Computed values

We ran r²SCAN+U on NiRhF6 in R-3 and found that its specific heat capacity at constant volume cV (T = 298 K) is 0.589 J g⁻¹ K⁻¹. We ran DFT-r2SCAN on monoclinic Mg2Si5N8 in Cc (remark: without LO-TO splitting) and found that its highest phonon wavenumber at q = 0 (without LO–TO splitting) is 1073 cm⁻¹.